Calculated properties

Crystal	System	Method	Remark	Result
a 5-layer stack of MoSe2 in AbA BcB AbA BcB CaC stacking	sites lettered from the bottom, anions in capitals	optB86b-vdW	not checked against measurements	V_2 − V_1 (mean electrostatic potential at each layer's atoms, layers numbered from the bottom) -39.4 mV; V_3 − V_2 (mean electrostatic potential at each layer's atoms, layers numbered from the bottom) 47.6 mV; V_4 − V_3 (mean electrostatic potential at each layer's atoms, layers numbered from the bottom) -50.5 mV; V_5 − V_4 (mean electrostatic potential at each layer's atoms, layers numbered from the bottom) -60.1 mV
6-layer WSe<sub>2</sub> (stacking AbA, CaC, AbA, BcB, CaC, AbA)	stacking order: bottom → top, anions: uppercase	rev-vdW-DF2	not checked against measurements	V_2 − V_1 (mean electrostatic potential at each layer's atoms, layers numbered from the bottom) 61.0 mV; V_3 − V_2 (mean electrostatic potential at each layer's atoms, layers numbered from the bottom) -52.2 mV; V_4 − V_3 (mean electrostatic potential at each layer's atoms, layers numbered from the bottom) -53.4 mV; V_5 − V_4 (mean electrostatic potential at each layer's atoms, layers numbered from the bottom) -53.6 mV; V_6 − V_5 (mean electrostatic potential at each layer's atoms, layers numbered from the bottom) -62.2 mV
4-layer GaS stack in AbbA BccB CbbC AccA stacking order	stacking order: bottom → top, anions: uppercase	rev-vdW-DF2	not checked against measurements	V_2 − V_1 (mean electrostatic potential at each layer's atoms, layers numbered from the bottom) -7.7 mV; V_3 − V_2 (mean electrostatic potential at each layer's atoms, layers numbered from the bottom) 0.0 mV; V_4 − V_3 (mean electrostatic potential at each layer's atoms, layers numbered from the bottom) 7.8 mV
4-layer GaSe with AbbA CaaC AccA CbbC stacking	stacking order: bottom → top, anions: uppercase	rev-vdW-DF2	not checked against measurements	V_2 − V_1 (mean electrostatic potential at each layer's atoms, layers numbered from the bottom) 37.9 mV; V_3 − V_2 (mean electrostatic potential at each layer's atoms, layers numbered from the bottom) 0.0 mV; V_4 − V_3 (mean electrostatic potential at each layer's atoms, layers numbered from the bottom) -37.9 mV
6-layer WS<sub>2</sub> stacked AbA BcB AbA BcB CaC AbA from bottom to top	stacking order: bottom → top, anions: uppercase	HSE06 on r²SCAN+rVV10 geometries	not checked against measurements	V_2 − V_1 (mean electrostatic potential at each layer's atoms, layers numbered from the bottom) -41.1 mV; V_3 − V_2 (mean electrostatic potential at each layer's atoms, layers numbered from the bottom) 49.0 mV; V_4 − V_3 (mean electrostatic potential at each layer's atoms, layers numbered from the bottom) -49.4 mV; V_5 − V_4 (mean electrostatic potential at each layer's atoms, layers numbered from the bottom) -49.8 mV; V_6 − V_5 (mean electrostatic potential at each layer's atoms, layers numbered from the bottom) -54.4 mV
stack of α-In2Se3 (fourfold side up), α-In2Se3 (fourfold side down) and α-In2Se3 (fourfold side down) (bottom to top) in AcBbA CaAbC BcCaB stacking	stacking order: bottom → top, anions: uppercase	optB86b-vdW	not checked against measurements; rough, as the gap is nearly or fully closed	V_2 − V_1 (mean electrostatic potential at each layer's atoms, layers numbered from the bottom) 176.0 mV; V_3 − V_2 (mean electrostatic potential at each layer's atoms, layers numbered from the bottom) -778.4 mV
5-layer stack of InSe in AbbA CaaC AbbA BccB CaaC stacking	stacking order: bottom → top, anions: uppercase	rev-vdW-DF2 with spin-orbit coupling	not checked against measurements	V_2 − V_1 (mean electrostatic potential at each layer's atoms, layers numbered from the bottom) 33.7 mV; V_3 − V_2 (mean electrostatic potential at each layer's atoms, layers numbered from the bottom) -5.8 mV; V_4 − V_3 (mean electrostatic potential at each layer's atoms, layers numbered from the bottom) -9.4 mV; V_5 − V_4 (mean electrostatic potential at each layer's atoms, layers numbered from the bottom) -29.3 mV